Calculated properties

## monoclinic HfO2 (P21/c), (V_{O}–F_{O}) defect complex, O sites: CN = 3 to Hf, d_avg = 2.08 Å, and CN = 3 to Hf, d_avg = 2.08 Å, M = 1 μB (q = +2), 0 μB (q = +1), metastable at q = +1
DD-r²SCAN + one-dimensional multiphonon theory with HSE06 coupling results
remark: the pair isn't bound at some charges; other routes probably dominate; such values missed their lab check badly, and real capture can be far faster
direct multiphonon-emission cross section for conduction-band electron capture at 300 K, q = +2: 1.2e-18 cm²

## β-Si3N4 (P63/m), Bi_{Si}, μ_tot(q = +1) = 0 μB, μ_tot(q = 0) = 1 μB
HISS + one-dimensional multiphonon theory with HSE06 coupling results
remark: one charge is never the lowest (negative U); such values missed their lab check badly, and real capture can be far faster
hole-capture cross section of the 0 charge state at 300 K, direct multiphonon process: 5.7e-22 cm²

## 4H-SiC (P63mc), Be on Si's site, on the hexagonal site of Si, net spin 1 μB at charge -1 and 0 μB at charge -2
HSE06 + one-dimensional multiphonon theory results
remark: the carrier changes its orbital on the way; from an extrapolated curve; near or past the s-wave limit, so it only shows fast capture; such values missed their lab check badly, and real capture can be far faster
hole-capture cross section of the -2 charge state at 300 K, direct multiphonon process: 9.2e-14 cm²
hole-capture cross section of the -2 charge state at 150 K, direct multiphonon process: 1.6e-13 cm²
hole-capture cross section of the -2 charge state at 450 K, direct multiphonon process: 7.9e-14 cm²
hole capture coefficient Cp at 300 K by direct multiphonon capture, initial charge state -2: 8.4e-07 cm³/s
local Arrhenius activation energy of the cross-section for capturing a hole at charge -2, near 300 K: -0.01 eV

## wurtzite GaN (P63mc), Pt on Ga's site, net spin 2 μB at charge +1 and 3 μB at charge 0
HISS + one-dimensional multiphonon theory with HSE06 coupling results
remark: from an extrapolated curve; such values missed their lab check badly, and real capture can be far faster
hole-capture cross section of the 0 charge state at 300 K, direct multiphonon process: 3.8e-18 cm²

## InGaZnO4 (P2/m), vacancy of O next to a vacancy of O, with its cations ordered, on the O site with 1 Ga + 3 In neighbours at a mean 2.15 Å and the O site with 1 Ga + 3 In neighbours at a mean 2.15 Å, net spin 1 μB at charge +3 and 0 μB at charge +2
r²SCAN + one-dimensional multiphonon theory with HSE06 coupling results
remark: one charge is never the lowest (negative U); other routes probably dominate; the repulsion is overstated; depends on where the coupling is taken; such values missed their lab check badly, and real capture can be far faster
hole-capture cross section of the +2 charge state at 300 K, direct multiphonon process: 5.8e-23 cm²

## diamond cubic Si (Fd-3m), (V_{Si}–Ga_{Si}) defect complex, μ_tot(q = +1) = 0 μB, μ_tot(q = 0) = 1 μB
DD-r²SCAN + one-dimensional multiphonon theory with HSE06 coupling results
remark: the carrier changes its orbital on the way; such values missed their lab check badly, and real capture can be far faster
hole-capture cross section of the 0 charge state at 300 K, direct multiphonon process: 2.3e-14 cm²